[r2SCAN+rVV10] densified non-crystalline SiO2, one Ar atom, at one cell's bottleneck, in a ring of 7 Si and 7 O atoms, centred 1.83 Å from the nearest atom of the undisturbed glass, closest contact Ar to O 2.43 Å (remark: the glass is a bond-switching model): jump length across the barrier = 5.3 Å, largest shift in position of a glass atom from before to after the hop = 0.4 Å, energy barrier for that single jump from its higher-energy side at coarser settings = 2.04 eV, activation energy for that single hop out of the deeper well (coarser computational settings) = 2.55 eV